1. (100) In<sub>2</sub>BP<sub>2</sub>As surface in I-4m2, slab thickness = 7.6 Å: r2SCAN meta-GGA work function 4.65 eV
2. Ta<sub>2</sub>Se<sub>5</sub> in Pmmn, two-dimensional (2D) nanosheet, number of layers: 2: DFT (PBE) electron affinity 5.44 eV
3. (010) zirconium diphosphide surface in Pnma, slab thickness = 7.0 Å: optB88-vdW (remark: doubtful) density of states within about 0.2 eV of the Fermi level 0.250 states/eV per atom
4. ZrTi<sub>2</sub>C in P6<sub>3</sub>/mmc: DFT (PBEsol) lattice constant a 3.031 Å, lattice constant c 15.21 Å, density 5.459 g/cm³, mean distance to the nearest neighbour 2.332 Å, shortest distance between two atoms 2.099 Å
5. (001) baddeleyite-type titanium(IV) oxide surface in P2<sub>1</sub>/c, slab thickness = 10.0 Å: r2SCAN meta-GGA surface energy 0.96 J/m2; vs measured: TiO2 (rutile, P42/mnm): mean surface energy 2.2 J/m² (calorimetry)
6. TaSiC<sub>2</sub> in P3m1, neutral V<sub>Si</sub> defect (site 2 of 2), +1.5% biaxial epitaxial strain on (0001) (ordered-phase indexing), 32-atom simulation cell: PW91 density of states within about 0.4 eV of the Fermi level 0.295 states/eV per atom
7. (010) orthorhombic platinum monosilicide surface, slab thickness = 5.4 Å: PET-OMat-S (machine-learned potential) surface energy 1.37 J/m2
8. In3Al2As5 in Imm2, (100) surface, 8.4 Å film: PBE+D3 ionization energy 5.06 eV
9. Cd<sub>3</sub>Br<sub>4</sub>Cl<sub>2</sub> in P-1, two-dimensional (2D) nanosheet, 1 layer thick: r2SCAN+D3(BJ) ionization energy 7.74 eV
10. hafnium(IV) sulfide, neutral V<sub>Hf</sub> defect in a sheet, supercell of 36 atoms: DFT-LDA work function 6.75 eV
11. SnGe2Te3 in Cm, (010) surface, 6.4 Å film: DFT (PBE) (remark: doubtful: it includes the strain energy of another functional's geometry) surface energy 0.30 J/m2
12. In<sub>4</sub>P<sub>2</sub>AsSb in R3m, neutral Sb<sub>In</sub> defect (next to 1 P and 3 Sb), 32-atom host supercell, chemical potentials taken from the elemental phases: r2SCAN meta-GGA (remark: doubtful) defect formation energy 1.78 eV
13. HfSiC<sub>2</sub> in R3m, neutral C<sub>Si</sub> defect, 28-atom host supercell, chemical potentials taken from the elemental phases: DFT (PBEsol) defect formation energy 5.07 eV
14. (001) indium(II) telluride surface in Fm-3m, slab thickness = 9.2 Å: DFT (PBE) density of states within about 0.2 eV of the Fermi level 0.398 states/eV per atom
15. (100) Nb<sub>2</sub>CrMnP<sub>2</sub> surface in Pmn2<sub>1</sub>, slab thickness = 7.0 Å: AM05 density of states within about 0.2 eV of the Fermi level 0.911 states/eV per atom, spin polarisation near the Fermi level -19.46 %, largest spin moment on one atom 2.997 μB
16. Ni3FePd5Co3 in P31m: WC density of states within about 0.4 eV of the Fermi level 1.147 states/eV per atom, spin polarisation near the Fermi level -65.46 %, largest spin moment on one atom 2.915 μB
17. (100) titanium monoaluminide surface in P4/nmm, slab thickness = 9.8 Å: vdW-DF-cx work function 3.19 eV
18. InGaO<sub>3</sub> in R-3, neutral In<sub>i</sub> defect, 40-atom host supercell, chemical potentials taken from the elemental phases: r2SCAN meta-GGA defect formation energy 6.71 eV
19. ScAlN2 in Pmmn, (010) surface, 10.9 Å film: HSE06 hybrid DFT electron affinity 2.34 eV
20. (101) bismuth oxyselenide surface in I4/mmm, slab thickness = 7.4 Å: DFT-LDA ionization energy 4.99 eV; vs measured: Bi2O2Se (I4/mmm): ionisation energy 5.1 eV (n-type, valence band level)
21. (11-20) In<sub>5</sub>P<sub>2</sub>AsSb<sub>2</sub> surface in R3m, slab thickness = 8.7 Å: WC theoretical smallest direct gap 0.961 eV
22. TaMo<sub>3</sub>S<sub>8</sub>, two-dimensional (2D) nanosheet: DFT (PBEsol) highest zone-centre vibration of the computed cell 428.6 cm⁻¹
23. 4H-cadmium diiodide, two-dimensional (2D) nanosheet, number of layers: 3: DFT-LDA cleavage energy 0.13 J/m2
24. Ru<sub>2</sub>Si in Pnma, neutral Ru<sub>Si</sub> defect, supercell of 24 atoms: DFT (PBEsol) density of states within about 0.4 eV of the Fermi level 0.732 states/eV per atom
25. (110) zinc-blende gallium monoarsenide surface, slab thickness = 14.2 Å: DFT-LDA electron affinity 4.34 eV; vs measured: electron affinity 4.07 eV (single crystal, (110) face, photoelectric threshold minus gap)
26. tetragonal WSi2 in I4/mmm, (001) surface, 3.9 Å film: AM05 density of states within about 0.2 eV of the Fermi level 1.037 states/eV per atom
27. Li4Na2HgPb in P4/mmm: RPBE (remark: doubtful: it includes the strain energy of another functional's geometry) energy of mixing from Li2NaPb and Li2NaHg in the Fm-3m structure 5.600 meV/atom
28. In4TeSeS2 in Cm: r2SCAN+rVV10 mean electron mass 0.13 m_e
29. NiSi2, (111) film, about 9 Å thick, with W for the outermost Si: DFT (PBEsol) mean distance to the nearest neighbour 2.309 Å, height between the outermost atoms 7.918 Å, distance from a replaced site to the nearest atom of the rest of the film 2.400 Å
30. ordered MoS0.25Se0.25Te1.5 in Pm, monoclinic, atomically thin sheet, 1 layer thick: PBE+D3(BJ) (remark: doubtful) work function 4.69 eV
31. Zn<sub>2</sub>SeTe in P3m1: Stillinger-Weber (force field) volume 25.6 Å³/atom
32. titanium(IV) selenide, Sc<sub>Ti</sub> defect in a sheet, Sc doping level: 25%: DFT (PBEsol) density of states within about 0.4 eV of the Fermi level 0.285 states/eV per atom